DFT results

* HCOOH adsorbed on bare Ta(110), coverage 0.81 per nm², intact: rev-vdW-DF2 minimum O-Ta distance between adsorbate O and surface Ta 2.14 Å
* hexafluoroacetylacetone (enol) adsorbed on bare cubic TaN(100), distorted, not dissociated, surface concentration 0.65E14 cm-2: rev-vdW-DF2 (remark: the thin slab distorts; the surface is metastable, as it has a lower form) minimum O-Ta distance between adsorbate O and surface Ta 2.11 Å